{"formula": "triclinic Al2Ga8As3PSb6", "sg": "No. 1", "xc": "PBE+D3", "remark": "doubtful: it includes the strain energy of another functional's geometry", "energy of mixing from Ga4AlAs2Sb3 and Ga4AlP2Sb3 in the Cm structure [meV/atom]": -1.013}